Calculated properties

Crystal, Space group, Functional, Remark, Result
ScMnAl4, I4/mmm, r2SCAN meta-GGA, the magnetic order is undecided, magnetic moment per atom 0.5 μB/atom
rhombohedral V9Ta4, R-3m, r2SCAN meta-GGA, -, modulus of rigidity 50 GPa; tensile modulus 139 GPa